DFT results

At the r2SCAN+rVV10 level, Mg,Mo co-doped antipolar orthorhombic Pbca HfO$_{2}$ with 6.25% Mg and 6.25% Mo on the cation sites (stress-free, one quasi-random Hf28Mg2Mo2O64 cell) shows a Bader charge of Mg (average) of 1.78 e, a Bader charge of Hf (average) of 2.73 e, a Bader charge of Mo (average) of 2.86 e and a Bader charge of O (average) of -1.34 e.
At the r2SCAN+rVV10 level, wurtzite AlN with Mg on 25% of the cation sites and Zr on 25% of the cation sites, with the dopants confined to every second basal plane (stress-free, Al24Mg12Zr12N48 cell) shows a Bader charge of Mg (average) of 1.69 e, a Bader charge of Al (average) of 2.48 e, a Bader charge of Zr (average) of 2.26 e and a Bader charge of N (average) of -2.23 e.
At the r2SCAN+rVV10 level, ZrO$_{2}$ in the antipolar Pbca phase with Mg substituting on 3.12% of cation sites and O-site vacancies on 1.56% (compensating) plus 1.56% (uncompensated) of O sites (stress-free, one quasi-random Zr31MgO62 cell) shows a Bader charge of Mg (average) of 1.77 e, a Bader charge of Zr (average) of 2.65 e and a Bader charge of O (average) of -1.35 e.
At the r2SCAN+rVV10 level, the P21/c monoclinic phase of Hf$_{0.75}$Zr$_{0.25}$O$_{2}$ with Mg dopants at 3.12% of cation sites and charge-neutralizing O vacancies at 1.56% of sites (stress-free, one quasi-random Hf23Zr8MgO63 cell) shows a Bader charge of Mg (average) of 1.77 e, a Bader charge of Hf (average) of 2.72 e, a Bader charge of Zr (average) of 2.67 e and a Bader charge of O (average) of -1.36 e.